[DFT (LDA)] NiWO4 (space group P2/c), spins parallel: net magnetization = 0.33 μB/atom
[PET-OMAD-S (machine-learned potential)] Ga₂Al₅As₄Bi₃ (space group R3m): modulus of rigidity (Hill average) = 24.69 GPa, isotropic Young's modulus in the Voigt–Reuss–Hill (VRH) scheme = 63.93 GPa, single-crystal elastic constant C11 = 85.95 GPa, single-crystal elastic constant C12 = 34.44 GPa, single-crystal elastic constant C13 = 31.50 GPa, single-crystal elastic constant C33 = 101.0 GPa
[DFT (r2SCAN)] SiO2 (space group I41/amd), started as I41/amd: heat of formation = -2.99 eV per atom; vs lab value: SiO2 (α-tridymite): formation enthalpy = -909 kJ/mol
[HSEsol] Lu2S3 (space group Pnma), -2% uniaxial strain along [001]: theoretical energy band gap = 1.38 eV; vs lab value: unstrained Lu2S3 (corundum, R-3c): band gap = 3.18 eV
[DFT (r2SCAN)] PbPd₅Sb (space group P4/mmm): crystal density = 11.42 g/cc, average nearest-neighbor distance ⟨d_NN⟩ = 2.718 angstrom, cell length a = 4.086 angstrom, unit cell dimension c = 7.501 angstrom, mean bond length between the Pb site and its 12 nearest neighbours = 2.899 angstrom
[rev-vdW-DF2] ordered TiI₁.₅Br₁.₅ (space group Amm2): D(E) averaged from about 0.2 eV below to about 0.2 eV above E_F = 0.777 states/eV per atom
[DFT (LDA)] HfTe (space group P4/nmm): V/N = 22.8 Å³/atom
[hybrid DFT (HSE06)] Ni₂NpSi₂ (space group I4/mmm), (110) in-plane biaxial strain of +1.5%: V/N = 15.2 Å³/atom